Calculated properties

Within r²SCAN, SrCu₂GeSe₄ (I222) is found to have a nearest-neighbour Cu–Se distance of 2.32 Å, a nearest-neighbour Ge–Se distance of 2.38 Å and a nearest-neighbour Sr–Se distance of 3.28 Å.
Within r²SCAN, Ti₃Mn₃Ge₂Si (P6̄2m) is found to have a nearest-neighbour Mn–Si distance of 2.41 Å, a nearest-neighbour Mn–Ge distance of 2.52 Å and a nearest-neighbour Ti–Ge distance of 2.68 Å.
Within r²SCAN, Cs₂TlGdF₆ (Fm3̄m) is found to have a nearest-neighbour Gd–F distance of 2.21 Å, a nearest-neighbour Tl–F distance of 2.65 Å and a nearest-neighbour Cs–F distance of 3.45 Å.
Within r²SCAN, YCu2Se3 (C2/m) is found to have a nearest-neighbour Cu–Se distance of 2.38 Å and a nearest-neighbour Y–Se distance of 2.76 Å.
Within r²SCAN, ordered CaPt₃As₀.₅P₀.₅ (Pmmn) is found to have a nearest-neighbour Pt–P distance of 2.31 Å, a nearest-neighbour Pt–As distance of 2.44 Å and a nearest-neighbour Ca–Pt distance of 3.04 Å.
Nb3WFe8 (P3m1) was studied in r²SCAN, where its Fe–Fe nearest-neighbor distance equals 2.39 Å, its nearest-neighbour Nb–Fe distance equals 2.76 Å and its nearest-neighbour W–Fe distance equals 2.80 Å.
Ba₃Al₂P₄ (C2/c) was studied in r2SCAN+rVV10, where its nearest-neighbour Al–P distance equals 2.40 Å and its nearest-neighbour Ba–P distance equals 3.16 Å.
Within r²SCAN, Ag₆Se₂F (C2/m) is found to have a nearest-neighbour Ag–F distance of 2.51 Å and a nearest-neighbour Ag–Se distance of 2.73 Å.
Within r2SCAN+U, YNi3Co4O12 (Im-3) is found to have a nearest-neighbour Ni–O distance of 1.86 Å, a nearest-neighbour Co–O distance of 1.90 Å and a nearest-neighbour Y–O distance of 2.51 Å.
Within r2SCAN+U, BaV₂F₇ (P2₁/c) is found to have a nearest-neighbour V–F distance of 1.94 Å and a nearest-neighbour Ba–F distance of 2.61 Å.
Y2Fe12As7 (P-6) was studied in r²SCAN, where its nearest-neighbour Fe–As distance equals 2.39 Å and its nearest-neighbour Y–As distance equals 2.87 Å.
Li₃CeU₂Se₆ (C2/m) was studied in r²SCAN, where its nearest-neighbour Li–Se distance equals 2.85 Å, its nearest-neighbour U–Se distance equals 2.94 Å and its nearest-neighbour Ce–Se distance equals 2.98 Å.